Simulation summary

Task: estimate the a mean-field microkinetic model on r²SCAN+rVV10//rev-vdW-DF2 (worse than guessing on published processes) result for thermal ALD of Ir on Ir(111) from Ir(EtCp)(chd), then O2, then H2 (doses: 10 Pa for 2 s then 100 Pa for 10 s then 100 Pa for 10 s, with 5 s purges, chd: 1,3-cyclohexadiene) (remark: this model missed its lab check; the model has no sink for the precursor's carbon, so any that stays limits growth; no growth of Ir; that may be false, as this functional puts deposition too far uphill).
Answer: net Ir growth per cycle (100 °C) 0.00 atoms/nm² and net Ir growth per cycle (200 °C) 0.00 atoms/nm²